In the lab, PtCr3 (Pm-3n) shows a = 4.706 Å (A15). At the r²SCAN level, A15 PtCr₃ shows a unit cell dimension a of 4.637 Å.